We ran HSE06 on SrZnInGa2 (space group Imm2) and found that its calculated bandgap energy is 0.00 eV.

We ran SCAN on hexagonal CdS (space group P6₃mc) and found that its calculated bandgap energy is 1.48 eV. In experiments on CdS (hexagonal (greenockite)), the band gap is 2.42 eV (direct).

We ran WC on trigonal Cd₃HgS₂Te₂ (space group P3m1) (at p = 6 GPa) and found that its calculated bandgap energy is 0.00 eV.

When hexagonal TiClI₃ (space group P6₃mc) is calculated with r²SCANh, the calculated bandgap energy is 2.81 eV.